First-principles data

PBEsol + non-self-consistent spin-orbit coupling on rescaled r2SCAN geometries run on hexagonal tantalum disilicide in P6222, #180, self-supporting film (orientation (0001), thickness 2.4 nm), 11-monolayer film, J ∥ [10-10], 300 K (remark: not checked against measurements) finished: ballistic electrical conductance per unit transverse length = 11.9 G₀/nm, ballistic Landauer conductance per cross-sectional area G/A = 0.386 ×10¹⁵ S/m², area-normalized ballistic conductance relative to bulk = 1.07, conductivity relative to bulk at the same constant relaxation time = 0.718